Simulation summary

a single Ge atom adsorbed on Ti(0001) was studied in PBEsol (remark: the program warned about an electronic state), where its shortest distance to an Ti atom at the most stable adsorption site equals 2.56 Å, its vertical adatom height in the most favourable adsorption site, referenced to the clean surface's outermost atom equals 1.89 Å and its absolute Hirshfeld spin moment of the adatom at its most stable site equals 0.00 μ_B.